Computed values

At the r2SCAN level, ZrRhAl5 in P4/mmm shows a formation energy of -0.7 eV/atom.
At the vdW-DF2 level, NbMo2Al9 in Fmmm shows a formation energy of -0.3 eV/atom.
At the MS-B86bl level, MgScGa2 in P4/mmm shows a formation energy of -0.5 eV/atom.
At the LDA level, VCu2 in P6/mmm shows a formation energy of 0.1 eV/atom.